Q: What does r²SCAN give for TiAl (P4/mmm) (L10 structure, in tension along [100], other stresses relaxed) (remark: not checked against measurements; run without spin, though a magnetic state lies lower at the highest stress; approximate; only a few wavevectors were tested)?
A: The soft-phonon-limited theoretical strength (true stress) is 16.6 GPa and the engineering strain at which the crystal first becomes unstable in tension is 14.4 %.

Q: What does r²SCAN give for CuI (F-43m) (in tension along [100], other stresses relaxed) (remark: not checked against measurements; approximate; only a few wavevectors were tested)?
A: The soft-phonon-limited theoretical strength (true stress) is 9.25 GPa and the engineering strain at which the crystal first becomes unstable in tension is 28.1 %.

Q: What does r²SCAN give for scandium nitride (Fm-3m) (in shear on (110) along [1-10], other stresses relaxed) (remark: not checked against measurements; approximate; only a few wavevectors were tested)?
A: The soft-phonon-limited theoretical strength (true stress) is 7.81 GPa and the shear strain (engineering) at the first loss of stability is 5.3 %.